Simulation summary

Crystal & Space group & Case & Theory & Remark & Result \\
\hline
RhPtNiAl$_{3}$ & C2 & substitutional Au on the Ni site, 1 in 4 & GGA-PBE & - & mean density of states in a window of roughly ±0.4 eV centred on E$_{F}$ 0.420 states/eV per atom \\
TiSiC$_{2}$ & P3m1 & substitutional As on the C site (site 6 of 6), 1 in 24 & GGA-PBE & doubtful: it includes the strain energy of another functional's geometry & substitution energy 2.3 eV \\
CrNbSe$_{3}$S & - & nanosheet & GGA-PBEsol & - & mean distance to the closest neighbouring atom 2.421 angstrom; thickness excluding van der Waals radii 3.300 angstrom; lattice parameter a 3.379 angstrom; length of lattice vector b 5.736 angstrom; avg. distance from Se to its 3 NNs 2.535 angstrom; avg. distance from S to its 3 NNs 2.363 angstrom \\
PtCuAl$_{4}$(11$\bar{2}$0) surface & R$\bar{3}$m & 4.1 Å film & optB88-vdW & doubtful: it includes the strain energy of another functional's geometry & surface energy γ 1.4 J m-2 \\
Sn3SeTe2 & P-3m1 & (11-20) surface, 8.7 Å film & GGA-PBEsol & - & surface energy γ 0.3 J m-2 \\
CuSe$_{2}$(001) surface & Pa$\bar{3}$ & 6.1 Å film & GGA-PBE & doubtful: it includes the strain energy of another functional's geometry & surface energy γ 0.1 J m-2 \\
Ni$_{3}$S$_{2}$ & - & film with its surfaces parallel to the (10$\bar{1}$1) planes, about 8 Å thick, with V for the outermost Ni & GGA-PBE & - & net magnetic moment μ 0.3 μB/atom \\
Ba$_{2}$LaNbO$_{6}$(010) surface & C2/m & 12.3 Å film & GGA-PBEsol & - & ionization potential (IP) 4.7 eV \\
Hf3CN2 & P-3m1 & O substituting for N, 1 in 8 & MACE-MPA-0 (machine-learned potential) & - & substitution energy -1.5 eV \\
HfTe2 & P-3m1 & sheet, 3 layers & PBE+D3(BJ) & - & mean density of states in a window of roughly ±0.2 eV centred on E$_{F}$ 0.284 states/eV per atom \\
FeCoNi$_{2}$ & Pmmm & - & PET-OMat-S (machine-learned potential) & - & lowest optical phonon frequency at Γ (imaginary shown as negative) 138.4 cm^-1 \\
HgZnSnSe3S & P1 & - & GGA-PBEsol & - & formation energy per atom -0.4 eV/atom \\
ZrFePdSi$_{2}$(100) surface & I$\bar{4}$m2 & 3.9 Å film & GGA-PBEsol & doubtful: it includes the strain energy of another functional's geometry & surface energy γ 2.2 J m-2 \\
W$_{3}$MoO$_{12}$ & P4 & substitutional Ta on the W site (site 1 of 3), 1 in 6 & GGA-PBE & doubtful & substitution energy -0.4 eV \\
rock-salt MgS(001) surface & Fm$\bar{3}$m & 13.1 Å film & GGA-PBE & - & surface energy γ 0.4 J m-2 \\
CoNi$_{2}$Si$_{6}$(10$\bar{1}$0) surface & P$\bar{3}$m1 & 6.5 Å film & GGA-PBE & - & electron work function 4.8 eV \\
L12 TiZn3 & Pm-3m & (111) surface, 11.1 Å film & WC & - & calculated energy band gap 0.0 eV \\
HfZrNbS6 & Cm & sheet, 1 layer & GGA-PBE & - & mean density of states in a window of roughly ±0.2 eV centred on E$_{F}$ 0.348 states/eV per atom \\
InGaN$_{2}$ & P3m1 & neutral In monovacancy (site 1 of 2), 32-atom cell & GGA-PBE & doubtful: the moment doesn't fit the electron count, so bands are partly filled on this k-mesh & net spin magnetisation per cell 2.349 Bohr magnetons; largest local spin magnetic moment μ$_{spin}$ 0.231 Bohr magnetons \\
NbVC(11$\bar{2}$0) surface & P3m1 & 4.5 Å film & LDA & - & mean density of states in a window of roughly ±0.2 eV centred on E$_{F}$ 0.888 states/eV per atom \\
Co2B & I4/mcm & Pd substituting for Co, 25% Pd & GGA-PBEsol & - & lattice parameter a 5.063 angstrom; lattice constant c 4.330 angstrom; ⟨d⟩ from the doped site to its 15 NNs 2.518 angstrom; relative variation of the volume per atom 10.17 % \\
Sc$_{2}$YAlSi$_{4}$O$_{14}$ & C2 & - & MS2 & doubtful & directionally averaged hole effective mass (harmonic mean) 2.798 m_e \\
BiSb$_{3}$Se$_{2}$Te$_{4}$ & Cm & - & PET-OMat-S (machine-learned potential) & - & lowest optical phonon frequency at Γ (imaginary shown as negative) 36.32 cm^-1 \\
Ir$_{3}$Pt & Pmmn & - & GGA-PBEsol & - & mean density of states in a window of roughly ±0.4 eV centred on E$_{F}$ 1.073 states/eV per atom \\